| Crystal | Space group | Method | Remark | ΔH_f [eV/atom] |
|---|---|---|---|---|
| half-Heusler CuMgSb | - | BEEF-vdW | - | -0.24 |
| NbKS2 | No. 187 | r²SCAN | - | -1.40 |
| LaAl2Ca | No. 225 | HSE06 | - | -0.31 |
| ZrSrGe2O7 | No. 5 | SevenNet-l3i5 (machine-learned potential) | - | -2.43 |
| Zn2Sr2O2SeTe | No. 156 | r2SCAN+D4 | doubtful: it includes the strain energy of another functional's geometry | -1.93 |
| TlRbGeCl5Br | No. 44 | LAK | doubtful: it includes the strain energy of another functional's geometry | -1.41 |
| BeCu2SnTe4 | I-4 | r²SCAN | - | -0.24 |
| NbHf3N4 | No. 47 | r²SCAN | - | -1.71 |
| Sn3TiC4 | No. 156 | rSCAN | - | 0.47 |
| Ru3ZrB | No. 221 | MS1 | - | -0.48 |
| Mg2SnSiN4 | I-4 | PET-OMAD-S (machine-learned potential) | - | -0.84 |
| SnPtLi2 | No. 216 | r²SCAN | - | -0.69 |